[r²SCAN] Ti2CTe [P63/mmc]: mean Bader basin volume (Ti) = 9.6 Å³, mean Bader basin volume (C) = 14.8 Å³, mean Bader basin volume (Te) = 26.4 Å³
[HSE06] Ag3CrF7 [Cm]: sizes of the largest moments within atomic spheres (Cr) = 2.40 μB, sizes of the largest moments within atomic spheres (Ag) = 0.30 μB, sizes of the largest moments within atomic spheres (F) = 0.22 μB
[r2SCAN+U] Zn2FeCr3O8 [R-3m]: field gradient Vzz (Cr) = 0.74 ×10²¹ V/m², field gradient's asymmetry (Cr) = 0.60, quadrupole coupling size (Cr) = 2.70 MHz, highest NQR line (Cr) = 1.43 MHz
[HSE06] NiPd5Te [P4/mmm]: computed band gap = 0.00 eV